Calculated properties

In atom at the [1-210]-axis symmetric tilt grain boundary on the (10-11) plane of hcp Ru, most stable solute configuration, Γ = 1/0.66 atoms/nm² / DFT (r2SCAN) / smallest In-Ru spacing around the In solute: 2.67 Å / q<sub>Bader</sub> of the In solute: 0.60 e / Voronoi volume of the In solute: 15.2 Å³